ErLuCl6 (space group Amm2)
functional: r2SCAN+rVV10
remark: 4f moments left out
net magnetic moment μ: 0.00 μB per atom